## indium gallium telluride InGaTe5 [I-4, No. 82], temperature: 300
r²SCAN+rVV10 results
phonon thermal conductivity κph in the direction where it is highest, from the Boltzmann equation with r2SCAN at 300 K: 2.96 W/mK
direction-averaged phonon thermal conductivity of the isotopically pure crystal at 300 K from the Boltzmann transport equation with r2SCAN: 2.41 W/mK
four-phonon (4ph) share of scattering among the phonons responsible for heat transport at 300 K from the Peierls–Boltzmann equation in r2SCAN: 8.8 %
phonon mean free path at 50% cumulative lattice thermal conductivity at 300 K (BTE, r2SCAN): 63.0 nm
κL along a at 300 K (BTE, r2SCAN): 2.10 W/mK
lattice contribution to the thermal conductivity along b at 300 K (Boltzmann transport, r2SCAN meta-GGA): 2.10 W/mK

## thallium actinium oxide TlAcO3 [P21/m, No. 11]
DFT-r2SCAN results
phonon thermal conductivity κph in the direction where it is highest, from the Boltzmann equation with r2SCAN at 300 K: 6.77 W/mK

## CaPbSnTe3 [Imm2], temperature: 300
r²SCAN+rVV10 results
phonon thermal conductivity κph in the direction where it is highest, from the Boltzmann equation with r2SCAN at 300 K: 1.62 W/mK
direction-averaged phonon thermal conductivity of the isotopically pure crystal at 300 K from the Boltzmann transport equation with r2SCAN: 1.04 W/mK
four-phonon (4ph) share of scattering among the phonons responsible for heat transport at 300 K from the Peierls–Boltzmann equation in r2SCAN: 24.5 %
phonon mean free path at 50% cumulative lattice thermal conductivity at 300 K (BTE, r2SCAN): 4.2 nm
κL along a at 300 K (BTE, r2SCAN): 0.79 W/mK
lattice contribution to the thermal conductivity along b at 300 K (Boltzmann transport, r2SCAN meta-GGA): 1.62 W/mK

## zinc beryllium sulfide Zn3BeS4 [P-43m, No. 215], temperature: 300
DFT-r2SCAN results
phonon thermal conductivity κph in the direction where it is highest, from the Boltzmann equation with r2SCAN at 300 K: 18.03 W/mK
direction-averaged phonon thermal conductivity of the isotopically pure crystal at 300 K from the Boltzmann transport equation with r2SCAN: 19.40 W/mK
four-phonon (4ph) share of scattering among the phonons responsible for heat transport at 300 K from the Peierls–Boltzmann equation in r2SCAN: 8.9 %
phonon mean free path at 50% cumulative lattice thermal conductivity at 300 K (BTE, r2SCAN): 160.6 nm
κL along a at 300 K (BTE, r2SCAN): 18.03 W/mK
lattice contribution to the thermal conductivity along b at 300 K (Boltzmann transport, r2SCAN meta-GGA): 18.03 W/mK